Calculated properties

Formula  Space group  Case  Method  Result
NaHg  Cmmm  -  r²SCAN  minimum plasma frequency over polarization directions 5.75 eV; integrated solar absorptance A_sol of an optically flat surface 24 %; plasmonic figure of merit −ε′/ε″ at 800 nm 4.77; optical reflectance for 800 nm light 91 %; visible light transmittance of a film 10 nm thick 73 %; absolute reflectance anisotropy between polarizations at 800 nm 9 points
BaHg  Pm-3m  -  r2SCAN+rVV10  minimum plasma frequency over polarization directions 5.13 eV; integrated solar absorptance A_sol of an optically flat surface 33 %; plasmonic figure of merit −ε′/ε″ at 555 nm 0.66; optical reflectance for 555 nm light 60 %; visible light transmittance of a film 10 nm thick 36 %; absolute reflectance anisotropy between polarizations at 555 nm 0 points
LiCa₂CuSb₄  Pm  -  r2SCAN+rVV10  minimum plasma frequency over polarization directions 2.57 eV; integrated solar absorptance A_sol of an optically flat surface 46 %; plasmonic figure of merit −ε′/ε″ at 633 nm 0.50; optical reflectance for 633 nm light 54 %; visible light transmittance of a film 10 nm thick 45 %; absolute reflectance anisotropy between polarizations at 633 nm 42 points
LiPbSb₂  P4/mmm  -  r2SCAN+rVV10  minimum plasma frequency over polarization directions 6.27 eV; integrated solar absorptance A_sol of an optically flat surface 14 %; plasmonic figure of merit −ε′/ε″ at 300 nm 1.44
Rh₃Pt₄Cu₂  P3̄m1  wavelength: 633, thickness: 10  GGA-PBEsol  minimum plasma frequency over polarization directions 4.13 eV; optical reflectance for 633 nm light 76 %; plasmonic figure of merit −ε′/ε″ at 633 nm 0.95; CIE L* 89; a* (CIE 1976 L*a*b*) 0.00; b* value 2
TaW₂Te₆  Cm  wavelength: 633, thickness: 10  r²SCAN  minimum plasma frequency over polarization directions 0.58 eV; width of the transparency window above the lowest plasmon 0.32 eV; optical reflectance for 633 nm light 41 %; plasmonic figure of merit −ε′/ε″ at 633 nm 0.00; CIE L* 72; a* (CIE 1976 L*a*b*) -3
NaAl₆Ge  Cmcm  wavelength: 633, thickness: 10  r2SCAN+rVV10  minimum plasma frequency over polarization directions 1.13 eV; optical reflectance for 633 nm light 71 %; plasmonic figure of merit −ε′/ε″ at 633 nm 0.46; CIE L* 88; a* (CIE 1976 L*a*b*) 0.00; b* value -6
AcTeS  I4/mmm  -  r²SCAN  minimum plasma frequency over polarization directions 1.24 eV; integrated solar absorptance A_sol of an optically flat surface 43 %; visible light transmittance of a film 200 nm thick 17 %; ratio of the second-largest to the largest principal plasma energy 1
Na₂Au  Cmcm  -  r²SCAN  minimum plasma frequency over polarization directions 3.37 eV; integrated solar absorptance A_sol of an optically flat surface 42 %; visible light transmittance of a film 200 nm thick 0.0 %; ratio of the second-largest to the largest principal plasma energy 1
SrPtN  P4/mmm  -  r²SCAN  minimum plasma frequency over polarization directions 1.79 eV; integrated solar absorptance A_sol of an optically flat surface 53 %; plasmonic figure of merit −ε′/ε″ at 633 nm 0.44; optical reflectance for 633 nm light 46 %; visible light transmittance of a film 10 nm thick 77 %
CaY₂S₃  P3̄m1  -  r²SCAN  minimum plasma frequency over polarization directions 1.76 eV; integrated solar absorptance A_sol of an optically flat surface 39 %; visible light transmittance of a film 200 nm thick 0.0 %
MgTi₃N₄  Pm3̄m  -  r²SCAN  minimum plasma frequency over polarization directions 5.62 eV; integrated solar absorptance A_sol of an optically flat surface 48 %; plasmonic figure of merit −ε′/ε″ at 633 nm 0.00; optical reflectance for 633 nm light 10 %; visible light transmittance of a film 10 nm thick 70 %; absolute reflectance anisotropy between polarizations at 633 nm 0 points